crystal	case	theory	remark	segregation energy from a substitutional site in bulk HfO2 (negative if bound) (most stable site) [eV]
Y substituting for Hf at the (-111) twin boundary in monoclinic HfO2	charge -1, one solute atom per 1.32 nm²	r2SCAN	not checked against measurements; no finite-size charge correction; the two grains differ in potential	-0.70